Calculated properties

When defect complex V_O + 2 H near the heterointerface of an amorphous HfO2 film on amorphous SiO2 (0.3 Å into the amorphous HfO2 from interface 1) is calculated with HSE06 (remark: one site in one model; a metastable level; the passivant doesn't stay bonded at the defect; a nearby site is lower; a lower state of another sort isn't counted; an unsure charge correction; this method missed its lab check), the +4/+3 CTL referenced to the VBM of amorphous HfO2 is 4.27 eV. When hydrogen interstitial near the heterointerface of an amorphous HfO2 film on amorphous Al2O3 (0.8 Å into the amorphous Al2O3 from interface 2, bonded to 1 O at charge +1, bonded to 2 Hf at charge -1) is calculated with TASK (remark: one site in one model; a metastable level in HSE06; the H stays a proton, with its electrons on the stack's own atoms; a charge may be bound only by the small cell; its depth differs with its charge; the same calculation in HSE06 missed its lab check), the +1/0 CTL referenced to the VBM of amorphous HfO2 is 4.69 eV.